With r2SCAN+rVV10, we obtain for C5H15Cl2NPW (P-1) a bulk modulus B0 of 12 GPa. Calculations on barium yttrium fluoride (BaY3F11) (Pmma) with r²SCAN yield an E_hull of 150 meV/atom, a cohesive energy per atom of 5.90 eV per atom and a calculated density of 3.33 g/cm3.